| formula | symmetry | case | experiment | theory | remark | result |
|---|---|---|---|---|---|---|
| cesium sodium titanium fluoride Cs2NaTiF6 | Fm-3m | - | - | DFT-r2SCAN | - | formation energy -3.32 eV/atom |
| La3YPt8 intermetallic | Cm | La-site Hf (HfLa) (next to 4 La and 12 Pt), 1/9 substitution | - | r2SCAN+SOC | doubtful: it includes the strain energy of another functional's geometry | substitution energy 1.63 eV |
| BaGeAs2O8 | C2/m | neutral Ge self-interstitial (Ge_i), cell size N_atoms = 36 | - | DFT-HSE06 | - | largest shift of a host atom 1.511 Å |
| Y8FeGa2 intermetallic | C2/m | - | - | HSEsol | - | density of states within about 0.4 eV of the Fermi level 0.652 states/eV per atom |
| gallium bismuth oxide GaBiO4 | Cmmm | (010)-oriented surface, d_slab = 10.1 Å | - | SCAN | - | ionization potential 7.97 eV |
| monoclinic zinc molybdate | - | - | band gap = 3.22 eV (wolframite) | r2SCAN+rVV10 | - | calculated widest gap near the Fermi level 2.495 eV; calculated gap between filled and empty levels 2.495 eV |
| Ni2AgCuIn8 intermetallic | P422 | (110)-oriented surface, d_slab = 13.9 Å | - | r2SCAN+rVV10 | - | density of states within about 0.2 eV of the Fermi level 0.444 states/eV per atom |
| zirconium titanium selenide ZrTi2Se6 | C2/m | - | - | rev-vdW-DF2 | doubtful: it includes the strain energy of another functional's geometry | formation energy -1.19 eV/atom |
| MgLi2SiSeS3 | Cm | - | - | RS-DDH | - | calculated band gap 4.47 eV |
| strontium tin phosphide Sr4SnP | P4/mmm | - | - | SevenNet-0 (machine-learned potential) | - | formation energy -0.76 eV/atom |
| Ba2Au4Zn3Ga intermetallic | P-4m2 | neutral Zn vacancy (VZn) (4-fold site), cell size N_atoms = 30 | - | r2SCAN+SOC | - | density of states within about 0.4 eV of the Fermi level 0.462 states/eV per atom |
| dicopper tin trisulfide (Cu2SnS3) | Imm2 | - | Cu2SnS3 (cubic, F-43m): density = 4.69 g/cm³ (X-ray density) | DFT-r2SCAN | - | lattice constant a 3.877 Å; lattice constant b 11.49 Å; lattice constant c 5.383 Å; density 4.737 g/cm³; mean distance to the nearest neighbour 2.317 Å; shortest distance between two atoms 2.291 Å |
| hafnium tungsten oxide HfWO4 | P4/nmm | (100)-oriented surface, d_slab = 7.1 Å | - | r2SCAN+rVV10 | doubtful: the cells may differ in a second way, such as a distortion that only some of them made, so their differences needn't come from the stated change | work function 3.57 eV |
| Ag2GeSbS4 | Pmn2_1 | - | - | DFT-PBEsol | without LO-TO splitting | highest zone-center phonon 287 cm-1 |
| LaRuNAs | P4/nmm | neutral N vacancy (VN), cell size N_atoms = 32 | - | DFT-r2SCAN | - | largest shift of a host atom 0.249 Å |
| CaCu9Cd2 intermetallic | - | slab cut parallel to the (100) plane, thickness ≈ 8 Å | - | DFT (LDA) | - | calculated band gap 0.00 eV |
| Ti8Al intermetallic | I4/mmm | - | - | DFT-PBEsol | - | volume 16.5 Å³/atom |
| Sr7H12Br2 | P-6 | Se substituting for Br (23-fold site), 1 in 4 | - | DFT-r2SCAN | doubtful: a missing or small moment may come from starting with too little spin, or none | calculated widest gap near the Fermi level 4.185 eV |
| sodium rhodium selenide NaRhSe2 | R-3m | neutral Rh-on-Se antisite defect (RhSe), 28-atom simulation cell, with respect to the elemental phases | - | DFT-HSE06 | doubtful: it includes the strain energy of another functional's geometry | formation energy 3.20 eV |
| chalcopyrite ZnGeAs2 | I-42d | B substituting for Ge, 1 in 8 | - | DFT-r2SCAN | - | substitution energy 1.16 eV |
| Co6SiGe3 | Cm | - | - | DFT-r2SCAN | - | calculated band gap 0.00 eV |
| calcium palladium antimonide Ca2Pd3Sb | P6_3/mmc | Sb-site Sn (SnSb), 1/6 substitution | - | r2SCAN+SOC | - | density of states within about 0.4 eV of the Fermi level 0.469 states/eV per atom |
| strontium manganese iron oxide Sr3Mn2FeO9 | P3m1 | - | - | DFT-PBEsol | - | density of states within about 0.4 eV of the Fermi level 0.270 states/eV per atom; spin polarisation near the Fermi level 32.18 %; largest spin moment on one atom 2.740 μB |
| SrZn4Si3 | P4/mmm | Ba substituting for Sr, 1 in 4 | - | r2SCAN+SOC | - | substitution energy 0.04 eV |